{"formula": "clean a-Al₂O₃", "case": "reaction AlCl3(NH3)* + 3 H* (on O) → Al vacancy holding 3 H + AlCl3(NH3)(g) at a top Al atom (originally bonded to 3 O), 1.11 nm² cell", "xc": "ωB97M-V//r2SCAN+rVV10", "remark": "not checked against measurements; a state may be metastable; one patch of a glass that a learned potential made", "energy to desorb the etch product [eV]": 2.57}
{"formula": "reaction Al(dmap)(CH3)* → Al(dmap)* + CH3* on Al/Ni-terminated NiAl(110)", "case": "dmap: 1-dimethylamino-2-propoxide", "xc": "optB88-vdW//rev-vdW-DF2", "remark": "the same calculation in rev-vdW-DF2 missed its lab check", "transition-state energy relative to the adsorbed reactant [eV]": 1.18}
{"formula": "monoclinic HfO₂", "case": "substitutional vanadium on the hafnium site, net spin 1 μB at charge +2 and 0 μB at charge +1", "xc": "HISS", "remark": "the same atoms are lower as another defect; the host also self-traps holes; such values missed their lab check", "vertical optical transition energy for hole ionization at q = +2 [eV]": 2.23}
{"formula": "gaseous ZnH(NHtBu)", "xc": "PBE0-D3(BJ)", "electric dipole moment [D]": 0.68, "E(HOMO) [eV]": -6.12, "computed frontier orbital energy gap [eV]": 5.80, "zero-point vibrational energy (ZPVE) [kJ mol⁻¹]": 377.7, "absolute entropy at 298 K (standard state) [J/(mol K)]": 378, "harmonic wavenumber of the strongest infrared band [cm-1]": 2018}